We ran r²SCAN on ThHf3N5 (#63) and found that its shear elastic modulus is 144 GPa and its Young's modulus E is 360 GPa.

When Pa3Ge (#221) is calculated with r²SCAN, the shear elastic modulus is 59 GPa and the Young's modulus E is 152 GPa.